Calculated properties

Compound	Space group	Case	Theory	Remark	¹⁴N isotropic hyperfine coupling constant [MHz]	Nitrogen-14 anisotropic hyperfine parameter (A∥ − a)/2 [MHz]	Quadrupolar coupling constant C_Q for nitrogen-14 [MHz]	Asymmetry parameter η	Spin-up minus spin-down electron count in the atom's Voronoi cell [electrons]	s-projected spin magnetization within the atom's PAW sphere [electrons]
wurtzite aluminum nitride	P6_3mc	complex formed by an Al vacancy defect and S replacing N (Vac_{Al}–S_{N}), charge +1, spin 3/2, about Cs symmetry, nucleus: N with 3 Al at 1.88 to 1.90 Å, with the most spin, mean of 3 alike	HSE06	the ground state is unsure	9.78	12.4	5.40	0.03	0.814	0.021
wurtzite GaN	P63mc	Mn on Ga's site next to S on N's site, charge 0, spin 5/2, about Cs symmetry, nucleus: N with 3 Ga at 1.91 Å and 1 Mn at 2.03 Å, 2.03 Å from the atom with the most spin	HSE06	-	0.49	0.23	-1.69	0.07	0.069	0.001